{"compound": "4H-CSi", "space_group": "P6₃mc", "system": "B_Si–Mg_Si, in its lowest form at each charge", "method": "DD-r2SCAN", "remark": "the spin is unsure; not checked against measurements", "relaxation volume in charge state 0 [Å^3]": 0.9, "dE_f/dε for biaxial strain in the (001) plane, tension positive, q = 0 [meV/%]": -34, "rate of change of the formation energy with uniaxial-stress tensile strain along [100], q = 0, lowest value over orientations [meV/%]": -28, "strain sensitivity of the defect formation energy under [100] uniaxial tensile stress, signed maximum over orientations (q = 0) [meV/%]": 8}
{"compound": "monoclinic HfO₂", "system": "C_O–Sn_Hf, in its lowest form at each charge", "method": "r²SCAN", "remark": "not checked against measurements", "V_rel (q = +4, EF = VBM) [Å^3]": 12.0, "relaxation volume ΔV_rel of the +4 charge state, Fermi energy at the conduction band edge [Å^3]": 15.4, "slope of defect formation energy vs. (001) biaxial tensile strain, charge state +4, Fermi level at VBM [meV/%]": -108, "∂E_form/∂ε for [100] uniaxial loading with free lateral relaxation, tensile strain positive, charge +4, Fermi energy at the VBM [meV/%]": 82}